* GaAs (space group F-43m) doped with 8.1×10²⁰ cm⁻³ S occupying 3.7% of the As sublattice, periodic array of neutral dopants, at the undoped r2SCAN lattice, no spin-orbit coupling: HSE06 on r2SCAN geometries (remark: this method missed its lab check) computed band gap change of the undoped host at the same electron concentration in a jellium background -0.040 eV
* O interstitial in amorphous In-Zn-O (In:Zn = 5:1), at a site where it rests at charge 0 as a peroxide ion, with O bonded to In at 2.16 Å, In at 2.24 Å, and O bonded to In at 2.16 Å, In at 2.28 Å: HISS (remark: a learned potential made the glass; not checked against measurements, and a related check on crystals missed; a single hole may be bound too weakly; one site in one model; includes a lasting rearrangement of the glass) effective correlation energy U_eff -1.06 eV
* nitrided SiO$_{2}$ film on a 4H-SiC(11$\bar{2}$0) substrate, N atom (bonded to 3 Si at 1.70 to 1.81 Å; 1.7 Å from the defect's centre; 0.9 Å into the 4H-SiC from the interface) at a Si dangling bond (backed by two C and one N) (charge +1; 0.9 Å into the 4H-SiC from the interface) in a stack: r2SCAN ΔSCF on HSE06 geometries (remark: atoms' shifts narrowly missed their lab check; one small model of the interface) ΔBE (N 1s, same atom, with defect minus without) 1.05 eV
* gaseous antimony triiodide (SbI3), I atom (bonded to Sb; one of 3 alike), isolated molecule: RPBE ΔSCF on r2SCAN+rVV10 geometries (remark: its lab check passed, but lacked some of these elements) iodine 3d5/2 ionisation energy referred to the vacuum level and calibrated against one measured line 626.06 eV, I 3d5/2 core-level shift with respect to H-bound I in gaseous HI -1.50 eV
* gaseous GeCl3Br⁺, doublet, cation of: bromotrichlorogermane: ωB97X-D3(BJ) shortest distance from the central germanium atom to a ligand chlorine atom 2.057 Å, longest center-to-ligand Ge–Cl distance 2.142 Å, interatomic distance d(Ge-Br) 2.367 Å, narrowest Br–Ge–Cl angle 78 deg, largest Br–Ge–Cl bond angle 112 deg, smallest Cl–Ge–Cl bond angle 115 deg
* the gas-phase dissociative ionization e⁻ + TeO(OH) → TeO⁺ + OH + 2 e⁻: PBE0-D3(BJ)//ωB97X-D3(BJ) (remark: not checked against measurements) thermochemical reaction threshold ΔE(0 K) 12.11 eV
* monoclinic hafnium(IV) oxide (P2$_{1}$/c, monoclinic), N replacing O next to C replacing O, charge +3, at a 3-fold site of O, C1 symmetry, atom: the defect's N, with 1 C and 3 Hf as neighbours: r2SCAN meta-GGA maximum eigenvalue of the atom's 3×3 on-site Hessian block (all other atoms frozen) 102.2 eV/Å², second-largest eigenvalue of the single-atom Hessian (all other atoms frozen) 8.43 eV/Å², smallest eigenvalue of the on-site force-constant matrix with all other atoms held fixed 6.66 eV/Å²
* gas-phase dissociative ionization e⁻ + SeH(iPr) → Se(iPr) + H⁺ + 2 e⁻: ωB97M-V//ωB97X-D3(BJ) (remark: not checked against measurements) thermochemical reaction threshold ΔE(0 K) 16.63 eV
* CoH(PF$_{2}$)* → Co(PF$_{2}$)* + H* on Al/Co-terminated CoAl(110): optB88-vdW//rev-vdW-DF2 (remark: the same calculation in rev-vdW-DF2 missed its lab check) forward barrier E$_{a}$,fwd, referenced to the adsorbed reactant 0.17 eV
* hexagonal Ta$_{5}$N$_{6}$ (P6$_{3}$/mcm, hexagonal), r2SCAN structure: HSE06 hybrid DFT a-axis ρ₀λ figure of merit in the constant-mean-free-path approximation 21.7 ×10⁻¹⁶ Ω m², ρ₀λ product along c (constant mean free path approximation) 13.7 ×10⁻¹⁶ Ω m², ρ·λ (constant-MFP model, with ρ taken as 3/Tr σ) 18.2 ×10⁻¹⁶ Ω m²
* amorphous In-Ga-Zn oxide (In:Ga:Zn = 1:3:2), Zn atom (neighbours O at 1.89, 1.90, 1.97 and 2.08 Å; nearest metal Ga at 2.80 Å; 2.67 Å from the defect) at interstitial H (charge 0; as H on metal; nearest metals Zn at 1.9 Å, Zn at 2.5 Å, Ga at 2.5 Å, Zn at 2.7 Å and Ga at 3.0 Å): r2SCAN meta-GGA (remark: a learned potential made the glass; the structure isn't a minimum in HSE06; this form is never the stable one in HSE06) spin-up minus spin-down s-electron count in the atomic PAW sphere -0.002 electrons, p-electron spin moment of the atom within its PAW sphere -0.001 electrons, spin-up minus spin-down d occupation in the atom's PAW sphere 0.004 electrons
* bare W(110), reaction HfCl4 → HfCl3* + Cl* at a full inhibitor layer of trichloro(propyl)silane (bound by Si(nPr)Cl3 → SiC3H7* + 3 Cl*; 1.3 per nm²), 1.48 nm² cell, gas at 10 Pa: transition-state theory on optB88-vdW//r2SCAN+rVV10 (remark: not checked against measurements; from a constrained structure, not a true saddle; the inhibitors move aside, over an unknown barrier; with estimated vibrations) log10 of the rate constant of the reverse reaction in s⁻¹ at 250 °C 7.4, log10 of the reaction probability per surface collision at 250 °C -0.3